Simulation summary

With r²SCAN+rVV10 with HSE06 band edges, we obtain for TmOI (001) on KF (100) (remark: 4f levels left out) a barrier height for holes going from TmOI to KF of 1.57 eV and a barrier height for electrons going from KF to TmOI of -2.82 eV.
With r²SCAN+rVV10 with HSE06 band edges, we obtain for BAs (110) on orthorhombic perovskite BaTiO3 (010), coincidence cell 2 a barrier height for holes going from BAs to BaTiO3 of 2.78 eV and a barrier height for electrons going from BaTiO3 to BAs of 1.02 eV.